First-principles data

Calculations on ZnRuHf2 in Fm-3m with SevenNet-l3i5 (machine-learned potential) yield a bulk modulus of 142 GPa. Calculations on Zn2CdSe2Te in Cmc21 with PET-OMAD-S+D3(BJ) (machine-learned potential) yield a bulk modulus of 59 GPa. With PET-MAD-S 1.6 (machine-learned potential), we obtain for Sr3BaTe4 in Cmmm a bulk modulus of 34 GPa. Calculations on Nb4GeSiN2 in P-6m2 with PBEsol yield a bulk modulus of 219 GPa. With PBEsol, we obtain for WPt2Cu in P4/mmm a bulk modulus of 258 GPa. Calculations on Zn2SnSiO6 in R3 with PBEsol yield a bulk modulus of 217 GPa. Calculations on La2S2Se in Immm with PET-OMat-S+D3(BJ) (machine-learned potential) yield a bulk modulus of 49 GPa. With PBEsol, we obtain for Pt2LaSi in R-3m a bulk modulus of 126 GPa. Calculations on YNaSSe in R3m with MACE-MPA-0 (machine-learned potential) yield a bulk modulus of 38 GPa. Calculations on Ga4InP5 in R3m with PET-MAD-S 1.6+D3(BJ) (machine-learned potential) yield a bulk modulus of 78 GPa. With MACE-MPA-0+D3(BJ) (machine-learned potential), we obtain for Ca6Se4S in C2 a bulk modulus of 46 GPa. With PET-MAD-S 1.6 (machine-learned potential), we obtain for InCu2Ba2 in Immm a bulk modulus of 34 GPa. With HSE06, we obtain for Mg2LaBa in P4/mmm a bulk modulus of 24 GPa. With PET-OMAD-S (machine-learned potential), we obtain for Pt4AsP6N in P1 a bulk modulus of 172 GPa. Calculations on ZrCs2BrCl5 in Cm with PBEsol yield a bulk modulus of 12 GPa. With MACE-MPA-0 (machine-learned potential), we obtain for AlCuZnHf in F-43m a bulk modulus of 116 GPa.